Computed values

crystal; symmetry; method; calculated E_g (direct) [eV]; calculated band-gap energy (incl. SOC) [eV]; calculated direct band gap with SOC [eV]
Tl2SnIBrCl2; I4mm; HSE06; 1.84; 1.61; 1.61
Sr2TeI2; P-3m1; HSE06; 4.06; 3.22; 3.88